When Y4SbSe2 [Cmcm] is calculated with r2SCAN+rVV10, the shear modulus is 29.0 GPa, the Young's modulus is 77.0 GPa, the Poisson ratio is 0.33, the density is 5.70 g/cm³, the hydrostatic bulk modulus is 75.3 GPa and the universal anisotropy index is 1.3.

When yttrium aluminum selenide (Y4AlSe3) [Pm-3m] is calculated with r2SCAN, the shear modulus is 44.8 GPa, the Young's modulus is 112 GPa, the Poisson ratio is 0.24, the density is 5.19 g/cm³, the hydrostatic bulk modulus is 72.7 GPa and the universal anisotropy index is 1.2.

When Ba7In4 [P-6m2] is calculated with r2SCAN, the shear modulus is 6.0 GPa, the Young's modulus is 16.1 GPa, the Poisson ratio is 0.36, the density is 4.72 g/cm³, the hydrostatic bulk modulus is 18.7 GPa and the universal anisotropy index is 4.7.

We ran r2SCAN on SrZnOSe [Cmc21] and found that its shear modulus is 29.6 GPa, its Young's modulus is 76.6 GPa, its Poisson ratio is 0.29, its density is 4.90 g/cm³, its hydrostatic bulk modulus is 61.4 GPa and its universal anisotropy index is 0.90.

When the Rh-Ag-Ga compound Rh4AgGa5 [P4/mmm] is calculated with r2SCAN, the shear modulus is 43.3 GPa, the Young's modulus is 119 GPa, the Poisson ratio is 0.38, the density is 10.1 g/cm³, the hydrostatic bulk modulus is 159 GPa and the universal anisotropy index is 0.46.

When SrCaAg2Sb2 [P-3m1] is calculated with r2SCAN+rVV10, the shear modulus is 31.5 GPa, the Young's modulus is 78.6 GPa, the Poisson ratio is 0.25, the density is 6.12 g/cm³, the hydrostatic bulk modulus is 46.8 GPa and the universal anisotropy index is 0.68.

When platinum telluride (Pt3Te2) [C2/c] is calculated with r2SCAN, the shear modulus is 46.2 GPa, the Young's modulus is 125 GPa, the Poisson ratio is 0.35, the density is 13.9 g/cm³, the hydrostatic bulk modulus is 137 GPa and the universal anisotropy index is 0.43.

When the Sr-Ni-Rh-Ga compound SrNiRh2Ga4 [R-3m] is calculated with r2SCAN, the shear modulus is 40.4 GPa, the Young's modulus is 105 GPa, the Poisson ratio is 0.31, the density is 7.51 g/cm³, the hydrostatic bulk modulus is 86.6 GPa and the universal anisotropy index is 2.0.